An N atom (in C8H25N4Sn; bonded to 2 C and Sn; accepting an H bond from O) of reacted Sn(NMe2)4 (turned into C8H25N4Sn (with H from the slab, on O)) on amorphous SiO2 with a surface OH density of 4.1 nm⁻² (coverage 0.69 per nm²) was studied in PBEsol ΔSCF on r²SCAN+rVV10 geometries (remark: its lab check passed, but had no case like this; one small patch, and a learned potential made the glass; the surface is metastable, as it has a lower form; other products may be lower), where its core-level N 1s binding energy (from the vacuum level of the adsorbate-free surface, calibrated to one measured line) equals 404.48 eV.

Within HSE06 ΔSCF on r²SCAN+rVV10 geometries, a surface N atom (bonded to 2 H and Si, and to Al of the adsorbate; donating an H bond to N; level with the adsorbate-free surface's top heavy atom; one of 2 alike) beside the adsorbed product of the step N-H* + AlCl3 → N-AlCl2* + HCl on (0001) surface of β-Si3N4 with NH2 and NH coverages of 6.0 and 6.0 nm⁻² (coverage 0.67 per nm²) (remark: its lab check passed, but had no case like this; the product may have lower forms) is found to have a core-level N 1s binding energy (from the vacuum level of the adsorbate-free surface, calibrated to one measured line) of 402.92 eV and a core-level N 1s binding-energy shift (relative to the substrate's own line) of 2.49 eV.